rhombohedral GaInO$_3$ [R$\bar{3}$, #148], (0001) surface, terminated by Ga over 3 O, from the bulk band edges by r²SCAN => E$_{vac}$ − E$_{CBM}$ 4.63 eV
trigonal Zn$_2$CaP$_2$ [P$\bar{3}$m1, #164], (10$\bar{1}$1) surface, terminated by Zn over P, from the bulk band edges by r²SCAN => E$_{vac}$ − E$_{CBM}$ 2.82 eV
Al2CuAgTe4 [I-4, #82], (110)-oriented surface, AgAlTe2-terminated, with CuAlTe beneath, from the bulk band edges by HSE06 => E$_{vac}$ − E$_{CBM}$ 3.42 eV
monoclinic Cu$_3$Ga$_2$Se$_6$O$_{18}$ [P2$_1$/c, #14], (001) surface, terminated by O (out of SeO) over a half-occupied layer of O, Se (out of SeO) and 2 O, from the bulk band edges by HSE06 => E$_{vac}$ − E$_{CBM}$ 5.21 eV
weberite-type CrNiNa$_2$F$_7$, (011) surface, terminated by 2 F (out of 3 F) over F, from the bulk band edges by r²SCAN+U => E$_{vac}$ − E$_{CBM}$ 3.44 eV
α-AgF$_2$, (100) surface, terminated by a half-occupied layer of F over a half-occupied layer of Ag, F, a half-occupied layer of F and Ag, from the bulk band edges by r²SCAN => E$_{vac}$ − E$_{CBM}$ 6.57 eV
(121) orthorhombic LaCrO3 surface, top layer 4 O, then O, from the bulk band edges by r²SCAN+U => E$_{vac}$ − E$_{CBM}$ 2.56 eV
triclinic C$_{18}$H$_{10}$Cl$_8$CuF$_4$N$_2$S$_2$ [P$\bar{1}$, #2], (001) surface, terminated by H over H (out of CH), C (out of CuC$_2$), C (out of CH), N, C, C (out of CCl) and H, from the bulk band edges by r²SCAN+rVV10 => E$_{vac}$ − E$_{CBM}$ 4.26 eV